According to HSE06 on r2SCAN geometries, an O atom (bonded to 3 In and 1 Zn; 2.69 Å from the defect) at interstitial H (charge +1; as a hydroxyl; nearest metals In at 2.6 Å, In at 2.6 Å, In at 2.7 Å, Zn at 2.8 Å and Zn at 2.9 Å) in amorphous In-Zn oxide (In:Zn = 2:1) (remark: such values missed their lab check; a learned potential made the glass) has a C_Q(¹⁷O) of 2.86 MHz. According to harmonic transition-state theory on r2SCAN+rVV10//rev-vdW-DF2, the dissociation of adsorbed SiCl3N(CH3)2 to adsorbed N(CH3)2 and SiCl3 on Si-terminated HfSi(210) (lattice constants b < c < a) (remark: the same calculation in rev-vdW-DF2 missed its lab check on barriers; only an estimate, as no saddle converged; further bonds break past the saddle) has a log10 of the rate constant of the forward reaction in s⁻¹ at 200 °C of 11.0, a log10 of the rate constant of the forward reaction in s⁻¹ at 300 °C of 11.3, a log10 of the rate constant of the forward reaction in s⁻¹ at 400 °C of 11.4, a lg(k_rev/s⁻¹) at 300 °C, site-normalised, unit coverages of -0.2 and a log10 of the reactive uptake coefficient per gas-surface collision at T = 300 °C of 0.0. At the r2SCAN meta-GGA level, a Zn atom (neighbours O at 1.98, 1.99 and 2.08 Å; H at 1.62 Å; nearest metal Zn at 2.73 Å; 1.62 Å from the defect) at an O vacancy holding two H (charge 0; as two H on metals; the missing O was bonded to 2 In and 2 Zn; nearest metals Zn at 2.0 Å, In at 2.1 Å, Zn at 2.5 Å, In at 2.7 Å and In at 3.4 Å) in amorphous In-Zn oxide (In:Zn = 1:1) (remark: such values missed their lab check; a learned potential made the glass; the structure isn't a minimum in HSE06) shows a nuclear quadrupole coupling constant C_Q of ⁶⁷Zn of -18.5 MHz and a quadrupolar asymmetry parameter ηQ of 0.69. According to HSE06 hybrid DFT, substitutional Sb on the Hf site in ordered Hf0.5Zr0.5O2 (Pc) (spin magnetic moments of 0 and 1 μB in charge states +1 and 0, respectively) (remark: one charge is never the lowest (negative U)) has an offset ΔQ of the potential energy curve minima for charge states +1 and 0 of 2.78 amu^½ Å and a largest shift in atomic position between the relaxed +1 and 0 charge states of 0.32 Å. According to harmonic transition-state theory on rev-vdW-DF2, the decomposition of surface-bound HCOOH to surface-bound COOH and H on Rh(111) with 9.9 coadsorbed F atoms per nm² (supercell area of 1.01 nm²) (remark: this method missed its lab check on clean surfaces' barriers; the barrier may be too high, as the path starts above the reactants' lowest state) has a log10 of the rate constant of the forward reaction in s⁻¹ at 200 °C of 2.0, a log10 of the rate constant of the forward reaction in s⁻¹ at 300 °C of 3.8, a log10 of the rate constant of the forward reaction in s⁻¹ at 400 °C of 5.0 and a lg(k_rev/s⁻¹) at 300 °C, site-normalised, unit coverages of 5.2. According to HSE06 hybrid DFT, the complex formed by substitutional Si on the Zr site and substitutional C on the O site in monoclinic ZrO2 (charge +3, spin 1/2, on the O site with 3 Zr at a mean 2.09 Å, about C1 symmetry, nucleus: Zr with 7 O at 2.03 to 2.35 Å, 3.37 Å from the atom with the most spin) (remark: the isotropic part is numerically unsure by about 3 MHz; the isotropic part lacks core polarization) has an a_iso(⁹¹Zr) of -5.68 MHz. According to PBEsol on HSE06 geometries, the complex formed by interstitial C and a substitutional Ge dopant in C (Fd-3m) (charge +1, spin 1/2, about C1 symmetry, nucleus: C with 3 C at 1.39 to 1.50 Å and 1 Ge at 1.82 Å, 2.13 Å from the atom with the most spin) has an isotropic ¹³C hyperfine coupling constant of 49.5 MHz, a ¹³C anisotropic hyperfine parameter b (A∥ = a + 2b) of 7.51 MHz and a spin-up minus spin-down electron count in the atom's Voronoi cell of 0.060 electrons. According to LAK on r2SCAN geometries, an O atom (bonded to 3 In and 1 Zn; 1.85 Å from the defect) at an O vacancy (charge +2; the missing O was bonded to 2 In and 2 Zn; nearest metals In at 2.1 Å, Zn at 2.4 Å, In at 2.5 Å, Zn at 2.7 Å and Zn at 2.9 Å) in amorphous multicomponent oxide with In, Ga and Zn cations in a mole ratio of 5:1:3 (remark: such values missed their lab check; a learned potential made the glass; includes a lasting rearrangement of the glass) has a C_Q(¹⁷O) of 2.61 MHz. At the HSE06 on r2SCAN+rVV10 geometries level, antipolar orthorhombic (Pbca) Hf0.5Zr0.5O2 co-doped with 6.25 cat.% Al and 6.25 cat.% P (fully relaxed Hf14Zr14Al2P2O64 supercell, one special quasi-random structure) (remark: not checked against measurements) shows a ΔE_HOMO relative to the polar Pca2_1 phase, aligned at the anions of 0.18 eV and a conduction band minimum relative to that of the polar Pca21 phase (aligned at the anions) of -0.21 eV. According to r2SCAN+rVV10, zinc blende GaN with Li on 12.5% of the cation sites and P on 12.5% of the cation sites (stress-free, one quasi-random Ga36Li6P6N48 cell) has a CN_eff(N) of 3.4 and a mean interatomic distance from N to its bonded neighbors of 1.864 Å. At the RPBE level, an added Pt atom in NiSi2 (Fm-3m) (having taken the site of one Ni, which it pushed off) (remark: not checked against measurements; the real crystal may never be dilute in its defects) shows an E_f − E_f,min for Pt sites, Ni-rich limit bounded by zero native defect formation energy of 1.84 eV, an E_f − E_f,min for Pt sites, Si-rich limit bounded by zero native defect formation energy of 2.89 eV and a ΔEf relative to the most stable Pt site (midpoint chemical potentials) of 2.24 eV. According to DLPNO-CCSD(T)/CBS//B3LYP-D4 plus ωB97M-V/SMD solvation, HCl-mediated Al–O bond scission in the Al2O3 model cluster Al(OH)2(H2O)-OAl(OH)2(H2O) in water (microsolvated by 3 additional H2O, c(preassociated etchant) = 1 mol/L, entering ligand first adds to the metal center) (remark: this method missed its lab check; the vibrations don't confirm a saddle; the metal has fewer neighbors than in many solids, so may react far more easily than its film; the metal may hold too few waters; ωB97M-V's barriers on metals are below measured ones; forms with a further bridge, which can be much lower, were left out) has a maximum Gibbs energy rise from the reactants or any minimum to a later transition state at 25 °C of 52.8 kJ mol⁻¹ and a lg(k/s⁻¹) per bond from Eyring theory at 25 °C and c(preassociated etchant) = 1 mol/L of 3.5. At the HSE06 hybrid DFT level, substitutional Rh on the Ga site in monoclinic Ga2O3 (charge +2, spin 1, on the Ga site with 6 O at a mean 2.00 Å, about Cs symmetry, nucleus: Rh with 6 O at 1.91 to 2.01 Å, part of the defect and with the most spin) (remark: transition-metal guests' couplings missed their lab check; the orbital term is left out, and may be large) shows a ¹⁰³Rh isotropic hyperfine parameter a of 35.8 MHz and an anisotropic ¹⁰³Rh hyperfine constant b (A∥ = a + 2b) of -10.1 MHz. According to HSE06-D3//r2SCAN+rVV10, acetylacetone (enol) adsorbed on bare anatase TiO2(001) (coverage 0.78 per nm², reacted: split into C5H7O2 (on O and Ti) and H (on O), 1 O-H bond opened) (remark: the real surface's reconstruction is left out; the surface is metastable, as it has a lower form; other products may be lower) has an energy of reactive adsorption from the gas phase, negative for exothermic adsorption of -3.49 eV. According to TASK on r2SCAN geometries, α-Ga2O3 (R-3c) with Ti on 1.56% of the Ga sites (6.5×10²⁰ cm⁻³) (periodic array of neutral dopants, at the undoped r2SCAN lattice, site symmetry 1, no spin-orbit coupling) (remark: not checked against measurements; another form is close in energy, and other methods may prefer it; one dopant per cell can't show mixed charge states) has a number of free carriers per dopant atom in the host bands of 0.00. According to r2SCAN meta-GGA, an O atom (bonded to 1 In and 2 Ga; 2.72 Å from the defect) at an O vacancy holding two H (charge 0; as two H on metals; the missing O was bonded to 2 In and 2 Ga; nearest metals Ga at 2.2 Å, In at 2.3 Å, In at 2.4 Å, Ga at 2.5 Å and In at 3.4 Å) in amorphous In-Ga-Zn oxide (In:Ga:Zn = 2:3:1) (remark: such values missed their lab check; a learned potential made the glass) has a C_Q(¹⁷O) of -4.58 MHz and a quadrupolar asymmetry parameter ηQ of 0.89. According to r2SCAN meta-GGA, F at the coincidence boundary between Cu (111) and 3C-SiC (-1-1-1) terminated by C (solute in place of Cu, 3.0 Å away from the interface plane, areal density one solute per 0.72 nm², 13:9 cell matching, rotation angle 13.9°, SiC in-plane strains of -1.4% and -1.4%) (remark: not checked against measurements; an idealized interface, with no sites tried inside the SiC) has an E_seg relative to a substitutional site in bulk Cu (negative if bound) of -0.06 eV. According to RPBE//r2SCAN+rVV10, the etch step (*Ge)(*Si)(*SiF)GeF + H(g) → (*Si)(*SiF)GeHF + *Ge• (H• breaking the Ge-Ge back bond) on (100) surface of Si0.5Ge0.5 in the 2×1 reconstruction with one F at each end of every dimer (at a site with one Ge that starts bonded to F at 1.75, Si at 2.40, Si at 2.47 and Ge at 2.43 Å, whose 2.43 Å bond breaks, 1.22 nm² cell) (remark: not checked against measurements; one random arrangement of the alloy) has an E(product) − E(separated reactants) of -0.96 eV and a relative energy of the product at the best site found (separated reactants as zero) of -1.03 eV. According to HISS, As on Ga's site with added H near the interface of Al2O3 on As-terminated In0.5Ga0.5As(001) (depth 2.3 Å in the In0.5Ga0.5As, upper As-terminated (001) face against Al2O3, interface 1) (remark: one site in one model; not checked against measurements) has an energy gain on capture of a free H atom (positive if bound) without change of the charge state +1 of 2.57 eV, an energy gain on capture of a free H atom (positive if bound) without change of the charge state 0 of 1.81 eV, an energy gain on capture of a free H atom (positive if bound) without change of the charge state -1 of 2.65 eV, a binding energy with respect to free atomic hydrogen (positive if favorable) for a Fermi level at the In0.5Ga0.5As valence band edge of 2.42 eV, a binding energy with respect to free atomic hydrogen for a mid-gap Fermi level in In0.5Ga0.5As (positive means favourable) of 2.57 eV and an energy cost of removing the bound H as a free atom with EF at the conduction band edge of In0.5Ga0.5As of 2.16 eV. According to RPBE//rev-vdW-DF2, the reaction Ru(acac)2(CO)* → Ru(acac)2* + CO* on Al/Ru-terminated RuAl(110) (acac: acetylacetonate) (remark: this method puts whole depositions too far uphill) has a ΔE of reaction with adsorbates at infinite separation of -0.51 eV. At the LAK on r2SCAN geometries level, an O atom (bonded to 1 In and 3 Zn at 1.93 to 2.43 Å) in amorphous In-Zn-O with In:Zn = 1:5 (melt-quench model no. 4, without defects) (remark: such values missed their lab check; a learned potential made the glass) shows a C_Q(¹⁷O) of 2.45 MHz. At the RPBE//rev-vdW-DF2 level, Ni(CO)4 on Al/Ni-terminated NiAl(110) with 3.2 preadsorbed CH3 per nm² (supercell area of 0.94 nm²) (remark: the same calculation in rev-vdW-DF2 missed its lab check on clean surfaces; it may split as it lands) shows a coverage-induced change in adsorption energy from the clean surface (positive if weaker) of 0.19 eV. According to HSE06 hybrid DFT, B on P's site in Ga3AlP4 (P-43m) (an ordered alloy) has a shortest B–Ga bond length, q = 0 of 2.12 Å, an off-center distance of the B dopant, charge state 0 of 0.08 Å, a shortest B–Ga bond length, q = -1 of 2.09 Å, an off-center distance of the B dopant, charge state -1 of 0.09 Å, a shortest B–Ga bond length, q = -2 of 2.06 Å and an off-center distance of the B dopant, charge state -2 of 0.02 Å. According to r2SCAN with a full core hole, an O atom (neighbours Ga at 1.75 Å (which has 4 O), Ga at 1.76 Å (4 O); 1.56 Å from the defect) at an O vacancy (charge +2; the missing O was bonded to 2 Ga; nearest metals Ga at 2.7 Å, Ga at 2.7 Å, Ga at 2.9 Å, Ga at 2.9 Å and Ga at 3.4 Å) in amorphous In-Ga-O with In:Ga = 1:5 (broadening of 1 eV, energy axis shifted so the ZnO peak matches experiment) (remark: not checked against measurements; a learned potential made the glass; includes a lasting rearrangement of the glass) has a maximum cross-section σ_max of the 1st of 4 O K-edge absorption peaks of 0.78 Mb, an absolute height of the 2nd of 4 peaks in the oxygen K-edge absorption spectrum of 0.90 Mb, a σ_peak (O K-edge XAS, peak 3 of 4) of 0.51 Mb and a cross section at the 4th of 4 maxima in the O K-edge XANES of 0.42 Mb.